HSE06+D3 gives alpha-germanium monosulfide a computed E_g of 1.77 eV. In experiments on it, the band gap is 1.8 eV (orthorhombic). DFT-r2SCAN predicts that Hg3Te2 (space group P-3m1, No. 164) has a crystal density of 7.71 g cm⁻³, a cohesive energy per atom of 1.18 eV per atom and a total density of states (TDOS) at E_F of 0.015 per eV per atom.